First-principles data

Compound, Case, Method, Remark, "Photon energy of vertical emission on electron capture at charge +3, if radiative [eV]"
monoclinic HfO2, "Rh interstitial, net spin 0 μB at charge +3 and 1 μB at charge +2", DD-r2SCAN, a lower electronic state was found; such values missed their lab check, 2.65